DFT results

We ran mBEEF on WRh2 (Cmcm, #63) and found that its energy of formation is -0.28 eV per atom. We ran vdW-DF3-opt2 on TaB2 (I41/amd, #141) and found that its energy of formation is -0.65 eV per atom. Experiment gives TaB2 (P6/mmm) a formation enthalpy of -50.2 kcal/mol.